{"formula": "RhCoP", "sg": "P4/nmm", "case": "neutral P-on-Co antisite, 24-atom cell", "xc": "SOGGA", "density of states within about 0.4 eV of the Fermi level [states/eV per atom]": 0.554}
{"formula": "CaIrAl4Si2", "sg": "#123", "xc": "r2SCAN+SOC", "density of states within about 0.4 eV of the Fermi level [states/eV per atom]": 0.201}